| formula | symmetry | system | method | E<sub>f</sub> [eV] |
|---|---|---|---|---|
| MnSiO<sub>3</sub> | C2/c, monoclinic | neutral manganese vacancy (V<sub>Mn</sub>), Mn-rich | r²SCAN+U | 4.1 |
| half-Heusler BiNiPr | - | neutral nickel vacancy (V<sub>Ni</sub>), Ni-rich | r2SCAN meta-GGA | -0.2 |
| ZnTe | F-43m | neutral Te vacancy, Te-rich | r²SCAN+rVV10 | 3.5 |
| sulvanite-type TaCu<sub>3</sub>S<sub>4</sub> | - | neutral sulfur vacancy (V<sub>S</sub>), S-rich | r2SCAN meta-GGA | 4.2 |
| AgZnInTe3 | Cm | neutral Te vacancy, Te-rich | r²SCAN+rVV10 | 1.8 |
| CaGe<sub>4</sub>O<sub>9</sub> | C2, monoclinic | neutral germanium vacancy (V<sub>Ge</sub>), Ge-rich | r2SCAN meta-GGA | 9.3 |
| Nb<sub>4</sub>Tl<sub>4</sub>O<sub>13</sub> | Pmma, orthorhombic | neutral oxygen vacancy (V<sub>O</sub>), O-rich | r²SCAN+rVV10 | 1.6 |
| InAuSe<sub>2</sub> | I-42m, tetragonal | neutral indium vacancy (V<sub>In</sub>), In-rich | r2SCAN meta-GGA | 4.0 |
| Y<sub>2</sub>CaTe<sub>4</sub> | P2/m, monoclinic | neutral tellurium vacancy (V<sub>Te</sub>), Te-rich | r²SCAN+rVV10 | 3.6 |
| Bi<sub>2</sub>Au<sub>2</sub>Ca<sub>3</sub> | Cmmm, orthorhombic | neutral bismuth vacancy (V<sub>Bi</sub>), Bi-rich | r²SCAN+rVV10 | 1.5 |
| Co<sub>3</sub>Fe<sub>2</sub>Ge | P-3m1, trigonal | neutral cobalt vacancy (V<sub>Co</sub>), Co-rich | r2SCAN meta-GGA | 0.7 |
| TaMg<sub>2</sub>N<sub>3</sub> | Cmc2<sub>1</sub>, orthorhombic | neutral nitrogen vacancy (V<sub>N</sub>), N-rich | r2SCAN meta-GGA | 4.5 |
| ordered K<sub>1.5</sub>Na<sub>0.5</sub>WO<sub>4</sub> | C2/c, monoclinic | neutral oxygen vacancy (V<sub>O</sub>), O-rich | r2SCAN meta-GGA | 5.1 |
| AgZn3InS5 | P1 | neutral S vacancy, S-rich | r2SCAN meta-GGA | 2.5 |
| CrGaO<sub>3</sub> | C2/c, monoclinic | neutral gallium vacancy (V<sub>Ga</sub>), Ga-rich | r2SCAN meta-GGA | 6.0 |
| BiInSeS2 | Pnma | neutral In vacancy, In-rich | r2SCAN meta-GGA | 4.1 |
| ZnPt<sub>10</sub>Mn<sub>4</sub>Ge | P2/m, monoclinic | neutral manganese vacancy (V<sub>Mn</sub>), Mn-rich | r2SCAN meta-GGA | 2.1 |
| PbGaO(BO3) | Pnma | neutral O vacancy, O-rich | r2SCAN meta-GGA | 4.9 |
| HfSr<sub>2</sub>S<sub>4</sub> | Pbam, orthorhombic | neutral sulfur vacancy (V<sub>S</sub>), S-rich | r2SCAN meta-GGA | 4.2 |
| ferberite (WFeO<sub>4</sub>) | - | neutral tungsten vacancy (V<sub>W</sub>), W-rich | r2SCAN meta-GGA | 4.9 |
| PbAgSbTe<sub>3</sub> | Imm2, orthorhombic | neutral silver vacancy (V<sub>Ag</sub>), Ag-rich | r²SCAN+rVV10 | 0.2 |
| Nb<sub>2</sub>Sr<sub>2</sub>NaO<sub>7</sub> | I4/mmm, tetragonal | neutral oxygen vacancy (V<sub>O</sub>), O-rich | r2SCAN meta-GGA | 6.3 |
| SrGeO<sub>3</sub> | Pm-3m, cubic | neutral oxygen vacancy (V<sub>O</sub>), O-rich | r2SCAN meta-GGA | 3.4 |
| VCa<sub>3</sub>N<sub>3</sub> | Cmcm, orthorhombic | neutral nitrogen vacancy (Vac<sub>N</sub>), N-rich | r2SCAN meta-GGA | 4.0 |
| V<sub>2</sub>Li<sub>2</sub>Si<sub>2</sub>O<sub>9</sub> | Pbcn, orthorhombic | neutral oxygen vacancy (Vac<sub>O</sub>), O-rich | r²SCAN+U | 4.1 |
| Zr<sub>4</sub>CN<sub>3</sub> | R-3m, rhombohedral | neutral nitrogen vacancy (V<sub>N</sub>), N-rich | r2SCAN meta-GGA | 3.4 |
| SnPb<sub>4</sub>TeS<sub>4</sub> | R3m, rhombohedral | neutral sulfur vacancy (V<sub>S</sub>), S-rich | r2SCAN meta-GGA | 2.2 |
| IrMnZr | Imma, orthorhombic | neutral iridium vacancy (V<sub>Ir</sub>), Ir-rich | r2SCAN meta-GGA | 3.8 |
| AgSbS | Pnma | neutral Ag vacancy, Ag-rich | r2SCAN meta-GGA | 0.3 |
| monoclinic NbTe2 | C2/m | neutral Te vacancy, Te-rich | r²SCAN+rVV10 | 2.2 |
| Sc<sub>2</sub>GeTe<sub>4</sub> | C2/m, monoclinic | neutral tellurium vacancy (V<sub>Te</sub>), Te-rich | r2SCAN meta-GGA | 2.7 |
| chalcopyrite AlCuTe<sub>2</sub> | - | neutral copper vacancy (V<sub>Cu</sub>), Cu-rich | r2SCAN meta-GGA | 0.2 |